A neutral Te-on-Se antisite (Te_Se) (site 1 of 2) in Cd4SSe2Te (Pm, No. 6) (periodic cell with 32 atoms) was studied in GGA-PBE, where its mean outward shift of the defect site's first shell of neighbours equals 0.128 Å and its largest shift of a host atom equals 0.136 Å. Within GGA-PBEsol, Ta2AsP(010) surface (Imm2, No. 44) (10.2 Å slab) is found to have a mean distance to the nearest neighbour of 2.513 Å, a distance between the film's outermost nuclei of 8.844 Å and a shortest distance between two atoms of 2.459 Å. The (001) surface of tetragonal WSi2 (I4/mmm) (15.7 Å film) was studied in GGA-PBE, where its surface energy equals 2.49 J/m². CdInAlO4 (R3m, No. 160) was studied in MACE-MPA-0 (machine-learned potential), where its bulk modulus equals 144 GPa. BaSrCd2 (Fm-3m, No. 225) was studied in LAK, where its volume equals 38.5 Å³ per atom. Within GGA-PBEsol, LuOs2Si2(100) surface (I4/mmm, No. 139) (6.2 Å slab) is found to have a work function of 4.59 eV. Within PET-OMAD-S (machine-learned potential), SiGe5P8 (Pm, No. 6) is found to have a volume of 22.5 Å³ per atom. Within MACE-MPA-0 (machine-learned potential), Li5LaSi4 (P4/m) is found to have a volume of 17.1 Å³ per atom. Within rev-vdW-DF2, a 2D sheet of rhombohedral CrCl3 (2-layer stack) is found to have a hole mass (harmonic mean over directions) of 2.793 m_e and a largest spin moment on one atom of 2.843 μB. PtPdSi (I-4m2, No. 119) was studied in MACE-MPA-0 (machine-learned potential) (remark: doubtful), where its lowest optical phonon at the zone centre (negative if imaginary) equals 166.9 cm⁻¹. Within GGA-PBE, FeB-type TiSi(100) surface (Pnma, No. 62) (6.5 Å slab) (remark: doubtful) is found to have a density of states within about 0.2 eV of the Fermi level of 0.555 states/eV per atom. Within r2SCAN meta-GGA, orthorhombic PdSi(100) surface (11.1 Å slab) is found to have a density of states within about 0.2 eV of the Fermi level of 0.359 states/eV per atom. Si5C4Ge (Cm, No. 8) was studied in BLYP, where its density of states within about 0.4 eV of the Fermi level equals 0.094 states/eV per atom. α-Fe(110) surface (9.9 Å slab) was studied in GGA-PBE, where its work function equals 4.82 eV. When the (110) surface of Fe (Im-3m) is measured, the work function is 5 eV (single crystal, (110) face, clean surface). Within PET-MAD-S 1.6 (machine-learned potential), CsKMg2F6 (Fm-3m, No. 225) is found to have a shear modulus (Hill average) of 47.34 GPa, a Young's modulus (Hill average) of 115.2 GPa, a highest zone-centre vibration of the computed cell of 405.6 cm⁻¹, an energy of mixing from KMgF3 and CsMgF3 in the Pm-3m structure of 19.79 meV/atom, a Poisson's ratio (Hill average) of 0.217 and a longitudinal speed of sound in a polycrystal of 5.696 km/s. A 2D sheet of In3GaSe3S (Pm, No. 6) (number of layers: 1) was studied in PBE+D3(BJ), where its energy of formation equals -0.45 eV per atom.